First-principles data

Compound	Space group	Functional	Result
Sb2O3F4	C2/c	r2SCAN	magnetic moment 0.00 μB/atom
LiBe2AlO4	P3m1	HSE06	computed least direct gap 8.98 eV